First-principles data

When ilmenite-type MgO₃Si is calculated with DD-RSH-CAM, the computed lowest direct band-gap energy E_dir is 10.50 eV. Experimentally, MgO3Si (enstatite, Pbca) has a band gap of 8.8 eV (300 K, normal-incidence specular reflectance).
When N₄PtSi₄Zn (space group No. 132) is calculated with HSE06, the computed lowest direct band-gap energy E_dir is 2.540 eV.